First-principles data

slab of Si(111) whose top-layer atoms are each capped with one H, etch step (*Si)SiHF2 + H2O(g) → *SiH + SiHF2(OH)(g) (H2O breaking the last Si-Si back bond), 1.15 nm² cell by HSE06-D3(BJ)//r2SCAN+rVV10 (remark: r2SCAN+rVV10 missed its lab check on barriers) → reaction barrier measured from the adsorbed initial state 1.31 eV, TS energy relative to isolated reactants 1.11 eV, Ea,rev (from adsorbed products) 2.11 eV, max(E_later − E_earlier) over all pairs of states on the reaction pathway, desorption included 1.31 eV
CH3CH2CHC on the Si-terminated (10-12) surface of NbSi2 by optB88-vdW//rev-vdW-DF2 (remark: the same calculation in rev-vdW-DF2 missed its lab check) → formation energy relative to CH4(g) and H2(g) 2.80 eV
beta-Si3N4, native Si interstitial, charge +3, spin 1/2, about Cs symmetry, nucleus: N with 4 Si at 1.81 to 1.90 Å, 4.07 Å from the atom with the most spin by PBEsol on HSE06 geometries → a_iso(¹⁴N) 1.28 MHz, nitrogen-14 anisotropic hyperfine parameter (A∥ − a)/2 0.24 MHz, ¹⁴N quadrupole coupling constant e²qQ/h -0.66 MHz, Voronoi spin population of the atom 0.004 electrons
amorphous InGaZnO4 with a low mass density of 4.75 g cm⁻³, Zn atom (bonded to 4 O; 2.81 Å from the defect) at an O vacancy (charge +2; the missing O was bonded to 2 In and 1 Zn; nearest metals Zn at 2.4 Å, Zn at 2.8 Å, In at 2.9 Å, Ga at 3.9 Å and Zn at 4.0 Å) by r²SCAN (remark: such values missed their lab check; a learned potential made the glass; includes a lasting rearrangement of the glass) → C_Q(⁶⁷Zn) 25.0 MHz, EFG asymmetry parameter η 0.30
Ag-substituted Mo(110) with 25% Ag in the first atomic layer by r2SCAN+rVV10 (remark: the added element's arrangement is assumed) → work function 4.73 eV
thermal ALD of Ru on Ru(0001) from Ru(acac)2(CO)2, then chd, doses: 10 Pa for 2 s then 100 Pa for 10 s, with 5 s purges, acac: acetylacetonate, chd: 1,3-cyclohexadiene by a mean-field microkinetic model on optB88-vdW//rev-vdW-DF2 (worse than guessing on published processes) (remark: this model missed its lab check; the model has no sink for the precursor's carbon, so any that stays limits growth; no growth of Ru, with solid C favoured; that may be false, as this functional puts deposition too far uphill) → net growth per cycle of ruthenium at a deposition temperature of 200 °C 0.00 atoms/nm², net growth per cycle of ruthenium at a deposition temperature of 300 °C 0.00 atoms/nm², net growth per cycle of ruthenium at a deposition temperature of 400 °C 0.00 atoms/nm²
quartz (SiO2) in P3_221, Na interstitial, net spin 0 μB at charge +1 and 1 μB at charge 0 by HISS (remark: one charge is never the lowest (negative U); one vibration describes it poorly; such values missed their lab check) → Huang–Rhys factor on the q = +1 potential energy surface, starting from the q = 0 structure 130, accepting-mode phonon energy ħΩ for charge state +1, along the +1/0 configuration coordinate 25 meV, accepting-mode phonon energy ħΩ for charge state 0, along the +1/0 configuration coordinate 29 meV, PL band width W(0 K) for hole capture by the 0 state 0.73 eV
polar orthorhombic (Pca21) HfO2 with Sn on 6.25% of the cation sites, (001) film at -2% biaxial strain, one quasi-random Hf30Sn2O64 cell, single domain, axis 1 the long one and 3 along the polarization as counted from fluorite by r2SCAN+rVV10 (remark: not checked against measurements) → d33,f (clamped film, out-of-plane) -2.09 pm/V
reaction of adsorbed Ti(NH)Cl2 to give adsorbed Ti(HCl)NCl on a slab of TiN(100) terminated by N/Ti by RPBE//rev-vdW-DF2 (remark: this method puts whole depositions too far uphill) → reaction energy with each species adsorbed separately 2.72 eV
47° asymmetrical (-3 7 -6)//(-3 1 -6) boundary in C11b-structured WSi2 by PBEsol + SOC + Landauer transport (remark: the same calculation in r2SCAN missed its lab check on pure metals' clean boundaries; a lower structure may exist; sensitive to the cell, as the crystal has few channels) → resistance-area product 20.1 fΩ m², electron reflection coefficient R (mean), (-3 7 -6) side incidence 74.3 %, electron reflection coefficient R (mean), (-3 1 -6) side incidence 76.6 %, Landauer conductance per unit area 0.03749 ×10¹⁵ S/m²
reaction CO* → C* + O* on Ni/Si-terminated NiSi(010) (axes b < a < c) by harmonic transition-state theory on optB88-vdW//rev-vdW-DF2 (remark: the same calculation in rev-vdW-DF2 missed its lab check on barriers) → lg(k_fwd/s⁻¹) at 200 °C -0.1, lg(k_fwd/s⁻¹) at 300 °C 2.0, lg(k_fwd/s⁻¹) at 400 °C 3.4, common logarithm of the rate constant of the back reaction in s⁻¹ per site, at 300 °C and unit coverages -5.7, log10 of the reactive uptake coefficient per gas-surface collision at T = 300 °C -3.6
β-ZrF4(100) with one added ZrF4 unit, ligand transfer F* + Hacac → acac* + HF, which hands acac to the added Zr atom (originally bonded to 6 F), 1.54 nm² cell by HSE06-D3(BJ)//r2SCAN+rVV10 (remark: not checked against measurements; a surface atom is also pulled from its site) → overall reaction energy, separated reactants to separated products -0.75 eV, E(adsorbed products) − E(separated reactants) -1.34 eV, desorption energy of the volatile product 0.59 eV
polar orthorhombic (Pca21) HfO2, (111) film at 0% biaxial strain, uniform polarization reversal with oxygen crossing the cation planes, through Pbcm by GGA-PBEsol (remark: not checked against measurements) → switching barrier Eb 173.4 meV per formula unit, half of the polarisation reversal 2P_s along the c-axis 67.7 μC/cm²
gas-phase dissociation (SiMe2O)3 → C6H17O3Si3 (SMILES [CH2][Si]1(C)O[Si](C)(C)O[Si](C)(C)O1) + H, parent molecule: hexamethylcyclotrisiloxane by ωB97M-V//ωB97X-D3(BJ) (remark: not checked against measurements) → bond cleavage energy at 0 K 4.35 eV
the reaction CH3C(CH3)NC(CH3)NC(CH2)CH2* → CH3C(CH2)NC(CH3)NC(CH2)CH2* + H* on Cu(111) by RPBE//rev-vdW-DF2 → barrier height from the adsorbed reactant to the transition state 1.05 eV
single gas-phase pair of neutral Lu and Tl atoms, lowest electronic state found, positive if the Tl end is positive by scalar-relativistic r2SCAN → dipole moment at a separation of 0.45 Å -2.65 D, dipole moment at a separation of 0.5 Å -3.11 D, dipole moment at a separation of 0.6 Å -3.98 D, dipole moment at a separation of 0.7 Å -7.67 D, dipole moment at a separation of 0.8 Å -5.25 D, dipole moment at a separation of 0.9 Å -5.00 D